* rutile SnO2, Co_Sn, electrically neutral, paramagnetic with 1 unpaired e⁻: PBEsol (remark: sensitive to a small gap between the defect's levels) stretching force constant between Co and O (the 2 nearest O) 2.7 eV/Å², stretching force constant between Co and O (the 3rd to 6th nearest O) 4.0 eV/Å²